According to DFT (r2SCAN), tetragonal Fe₈Sn (space group I4/mmm) has a formation energy of 0.1 eV atom⁻¹.
According to r2SCAN+rVV10, orthorhombic Sr₂MgAs₂ (space group Ibam) has an electron effective mass along c of 0.34 m0, a m_e*[010] of 0.41 m0 and an electron effective mass m_e* along the a direction of 0.95 m0.